First-principles data

FeSCl7 [P1] was studied in PET-OMat-S+D3(BJ) (machine-learned potential), where its Hill shear modulus equals 6.03 GPa, its Hill-averaged Young's modulus equals 15.26 GPa and its ν_VRH equals 0.265.
InKF3 [R3] was studied in PET-MAD-S 1.6+D3(BJ) (machine-learned potential), where its Hill shear modulus equals 8.85 GPa, its Hill-averaged Young's modulus equals 24.24 GPa, its elastic stiffness c11 equals 59.50 GPa, its elastic stiffness c12 equals 39.03 GPa, its elastic stiffness c13 equals 26.05 GPa and its elastic stiffness c33 equals 25.80 GPa.
In the lab, C (Fd-3m) shows a shear modulus of 535 GPa (diamond, Voigt-Reuss-Hill average), a Young's modulus of 1140 GPa (diamond, approximate), a C11 of 1076.4 GPa (cubic, 298 K), a C12 of 125 GPa (diamond, 300 K) and a C44 of 577.4 GPa (diamond, single crystal, Brillouin scattering). C [Fd-3m] was studied in r2SCAN, where its Hill shear modulus equals 546.5 GPa, its Hill-averaged Young's modulus equals 1167 GPa, its elastic stiffness c11 equals 1108 GPa, its elastic stiffness c12 equals 121.4 GPa and its elastic stiffness c44 equals 585.0 GPa.
FeTi3Hf2 [R-3m] was studied in MACE-MPA-0 (machine-learned potential), where its Hill shear modulus equals 51.12 GPa, its Hill-averaged Young's modulus equals 136.4 GPa, its elastic stiffness c11 equals 200.2 GPa, its elastic stiffness c12 equals 84.73 GPa, its elastic stiffness c13 equals 114.5 GPa and its elastic stiffness c33 equals 216.7 GPa.
Ga4As3P [P-43m] was studied in PBEsol, where its Hill shear modulus equals 45.64 GPa, its Hill-averaged Young's modulus equals 113.4 GPa, its elastic stiffness c11 equals 116.0 GPa, its elastic stiffness c12 equals 52.03 GPa and its elastic stiffness c44 equals 57.91 GPa.
Within PET-OMAD-S (machine-learned potential), Sr4CaZn [P4/mmm] is found to have a Hill shear modulus of 10.51 GPa, a Hill-averaged Young's modulus of 25.79 GPa, an elastic stiffness c11 of 35.65 GPa, an elastic stiffness c12 of 3.08 GPa, an elastic stiffness c13 of 10.14 GPa and an elastic stiffness c33 of 23.88 GPa.
MgAs2O6 [P-31m] was studied in MACE-MPA-0 (machine-learned potential), where its Hill shear modulus equals 74.13 GPa, its Hill-averaged Young's modulus equals 186.9 GPa, its elastic stiffness c11 equals 327.1 GPa, its elastic stiffness c12 equals 126.7 GPa, its elastic stiffness c13 equals 49.12 GPa and its elastic stiffness c33 equals 164.7 GPa.
Within PET-OMat-S (machine-learned potential), Al3NiCoPdHf3 [P-6] is found to have a Hill shear modulus of 62.22 GPa, a Hill-averaged Young's modulus of 162.2 GPa, an elastic stiffness c11 of 209.8 GPa, an elastic stiffness c12 of 84.48 GPa, an elastic stiffness c13 of 119.0 GPa and an elastic stiffness c33 of 172.2 GPa.
FeCo3Pd [P21/m] was studied in MACE-MPA-0 (machine-learned potential), where its Hill shear modulus equals 71.89 GPa, its Hill-averaged Young's modulus equals 188.6 GPa, its ν_VRH equals 0.312, its polycrystalline longitudinal elastic wave velocity vl equals 5.351 km s⁻¹, its aggregate shear-wave velocity VS equals 2.798 km s⁻¹ and its θD from elastic constants equals 404.1 K.
Au12WMg3 [P4/mmm] was studied in SevenNet-l3i5 (machine-learned potential), where its Hill shear modulus equals 14.85 GPa, its Hill-averaged Young's modulus equals 42.85 GPa, its elastic stiffness c11 equals 149.5 GPa, its elastic stiffness c12 equals 114.5 GPa, its elastic stiffness c13 equals 113.5 GPa and its elastic stiffness c33 equals 143.8 GPa.
AlCo4Ta3 [P4/mmm] was studied in MACE-MPA-0 (machine-learned potential), where its Hill shear modulus equals 71.60 GPa, its Hill-averaged Young's modulus equals 194.0 GPa, its elastic stiffness c11 equals 305.9 GPa, its elastic stiffness c12 equals 156.2 GPa, its elastic stiffness c13 equals 188.9 GPa and its elastic stiffness c33 equals 332.7 GPa.
Within EAM (force field), Pd4W [I4/m] is found to have a Hill shear modulus of 35.29 GPa, a Hill-averaged Young's modulus of 98.57 GPa, an elastic stiffness c11 of 196.8 GPa, an elastic stiffness c12 of 135.3 GPa, an elastic stiffness c13 of 147.3 GPa and an elastic stiffness c33 of 177.4 GPa.